r2SCAN+rVV10 gives TaO2 (P21/c) a magnetic moment per atom of 0.00 Bohr magnetons per atom.
r²SCAN predicts that LiSr3MoO6 (C2/c) has a calculated bandgap energy of 0.08 eV.
r2SCAN+rVV10 gives MnCo2As2 (I4/mmm) a max. atomic moment of 3.71 Bohr magnetons, a magnetization of 0.00 T, a modulus of the electron spin polarization P(EF) of 0.00 % and an energy advantage of parallel spin alignment over the best alternative arrangement of -91.2 meV per magnetic atom.
r²SCAN gives U3Si (P42/mmc) (remark: the magnetic order is undecided) a magnetic moment per atom of 0.80 Bohr magnetons per atom.
r²SCAN gives BaGa2TiO6 (C2/c) a calculated bandgap energy of 3.63 eV.
r²SCAN predicts that SiNF (Pca21) has a formation energy of -2.18 eV/atom.
r²SCAN predicts that the (0 1 0) face of MoB2O6 (Pmn21) has an ionization potential (IP) of 8.08 eV.
r2SCAN+U predicts that CuTiO3 (Cc) has a calculated bandgap energy of 1.79 eV.
r2SCAN+DMFT at 600 K with a fixed double counting, paramagnetic predicts that Mo3Fe2 (P4/m) (double counting: fixed, bands: r2scan, kelvin: 600) has a gap in the paramagnetic DMFT spectral function of 0.0 eV.
r2SCAN+rVV10 predicts that AuSbF2 (Cmcm) has a calculated lowest direct bandgap of 1.24 eV.
r²SCAN predicts that MgCdSi (P6/mmm) has a calculated bandgap energy of 0.00 eV.
r²SCAN gives HfZr2C (I4/mmm) a formation energy of -0.43 eV/atom.
r2SCAN+rVV10 gives Si4SO10 (C2) a formation energy of -2.62 eV/atom.
r2SCAN+rVV10 gives Pr2Cd3Sb4 (P63mc) a volume per atom of 31.1 Å³/atom.
r2SCAN+rVV10 gives Ni3GeS5 (P212121) a volume per atom of 15.0 Å³/atom.
r2SCAN+U gives Zn11CoMo12O48 (C2) a volume per atom of 35.2 Å³/atom.